Computed values

Task: estimate the GGA-PBEsol result for ordered Mg0.5Zn0.5Se (R3m).
Answer: hole mass (harmonic mean over directions) 0.299 m_e

Task: estimate the GGA-PBE result for AuGaGeTe2Se2 (C2) (remark: doubtful: the gap is so narrow that the bands may be inverted).
Answer: hole mass (harmonic mean over directions) 0.091 m_e

Task: estimate the GGA-PBEsol result for Cs2PbSnI3Cl3 (Pmmm).
Answer: hole mass (harmonic mean over directions) 0.124 m_e

Task: estimate the PBE+D3(BJ) result for Hf3SnZr4S16 (C2/m).
Answer: hole mass (harmonic mean over directions) 0.630 m_e and energy of mixing from HfZrS4 and SnZrS4 in the P2/m structure 7.655 meV/atom

Q: What does GGA-PBEsol give for Mg8ZnCdO10 (R-3m)?
A: The hole mass (harmonic mean over directions) is 1.473 m_e.

Task: estimate the DFT-LDA result for PbZnSe2 (R3m).
Answer: hole mass (harmonic mean over directions) 0.331 m_e

Task: estimate the GGA-PBEsol result for Mg2SnSiN4 (Pc).
Answer: hole mass (harmonic mean over directions) 1.143 m_e

Q: What does GGA-PBEsol give for Hg2ZnTe3 (C2) (remark: doubtful: the gap is so narrow that the bands may be inverted)?
A: The hole mass (harmonic mean over directions) is 0.406 m_e.

Task: estimate the revPBE result for BaNCSI (P21/m).
Answer: hole mass (harmonic mean over directions) 0.956 m_e

Q: What does r2SCAN+D4 give for a sheet of β-GaSe (3 layers thick)?
A: The hole mass (harmonic mean over directions) is 1.798 m_e.

Q: What does GGA-PBE give for GeBi2Te4 (R3m)?
A: The hole mass (harmonic mean over directions) is 0.211 m_e.

Task: estimate the GGA-PBE result for AgAu3As4O12 (C2) (remark: doubtful).
Answer: hole mass (harmonic mean over directions) 4.746 m_e

Q: What does GGA-PBEsol give for K2BiNbO6 (Fm-3m) (remark: doubtful)?
A: The hole mass (harmonic mean over directions) is 1.410 m_e.

Task: estimate the r2SCAN meta-GGA result for ordered CdS0.2Se0.8 (Imm2).
Answer: hole mass (harmonic mean over directions) 0.258 m_e

Task: estimate the rSCAN result for 1T-GeI2 (remark: doubtful).
Answer: hole mass (harmonic mean over directions) 0.872 m_e

Task: estimate the GGA-PBE result for Mg5ZnGaAl3O12 (Cm) (remark: doubtful).
Answer: hole mass (harmonic mean over directions) 3.545 m_e

Task: estimate the PBE+D3(BJ) result for a sheet of ordered SnS1.5Se0.5 (Cm) (3 layers thick) (remark: doubtful).
Answer: hole mass (harmonic mean over directions) 0.472 m_e

Q: What does r2SCAN+D3(BJ) give for Bi2Sb2Se3Te2S (Pm) (remark: doubtful: the gap is so narrow that the bands may be inverted)?
A: The hole mass (harmonic mean over directions) is 0.203 m_e.

Q: What does RPBE give for Li2ZnSi2O6 (P2) (remark: doubtful)?
A: The hole mass (harmonic mean over directions) is 2.086 m_e and the highest zone-centre vibration of the computed cell is 1018 cm⁻¹.

Task: estimate the GGA-PBE result for a sheet of Hf3ZrS4Se4 (Pm) (2 layers thick).
Answer: hole mass (harmonic mean over directions) 0.209 m_e

Task: estimate the r2SCAN+D4 result for In4TeSeS2 (Cm).
Answer: hole mass (harmonic mean over directions) 0.312 m_e

Task: estimate the PBE+D3(BJ) result for Se2S7 (P1) (remark: doubtful).
Answer: hole mass (harmonic mean over directions) 0.585 m_e

Task: estimate the GGA-PBEsol result for GaScIn2O6 (R3).
Answer: hole mass (harmonic mean over directions) 1.957 m_e, shear modulus (Hill average) 70.99 GPa, Young's modulus (Hill average) 188.2 GPa, elastic constant C11 305.1 GPa, elastic constant C12 156.8 GPa and elastic constant C13 118.5 GPa

Task: estimate the GGA-PBE result for Ba2SnPbTi4O12 (Amm2) (remark: doubtful).
Answer: hole mass (harmonic mean over directions) 1.484 m_e

Task: estimate the GGA-PBEsol result for AlTaO4 (I41md).
Answer: hole mass (harmonic mean over directions) 1.814 m_e and highest zone-centre vibration of the computed cell 874.3 cm⁻¹

Task: estimate the PBEsol+D3 result for Mg3ZnCd2Te6 (P31m).
Answer: hole mass (harmonic mean over directions) 0.278 m_e

Task: estimate the DFT-LDA result for Cd3Ga2GeO8 (Cm) (remark: doubtful).
Answer: hole mass (harmonic mean over directions) 1.066 m_e

Task: estimate the MS2 result for Ga4Al2As5P (P1).
Answer: hole mass (harmonic mean over directions) 0.239 m_e

Task: estimate the GGA-PBEsol result for a sheet of In2Ga2Se3S (remark: doubtful).
Answer: hole mass (harmonic mean over directions) 0.289 m_e

Q: What does GGA-PBEsol give for In2AlGaS6 (R3)?
A: The hole mass (harmonic mean over directions) is 0.627 m_e and the energy of mixing from InGaS3 and InAlS3 in the R3c structure is 1.811 meV/atom.

Q: What does GGA-PBEsol give for a sheet of ordered Mo0.25W0.75S2 (R3m) (2 layers thick)?
A: The hole mass (harmonic mean over directions) is 0.951 m_e.

Task: estimate the GGA-PBE result for La4ScAlLu2O12 (Cm) (remark: doubtful).
Answer: hole mass (harmonic mean over directions) 3.443 m_e